With rev-vdW-DF2, we obtain for Al(CH3CH(CH2)CH3)3 adsorbed on Al/Ni-terminated NiAl(110) precovered with 1.8 PF3 per nm² (1.64 nm² of surface per periodic cell) (remark: an adsorbed state may be short-lived) a minimum bond length from adsorbed-species aluminum to surface nickel of 2.60 Å, a d_min(Al_ads-Al_surf) of 2.74 Å, a minimum bond length from adsorbed-species carbon to surface aluminum of 2.19 Å, a maximum Al-C bond length within the adsorbate of 2.31 Å and a maximum C-C bond length within the adsorbate of 1.55 Å.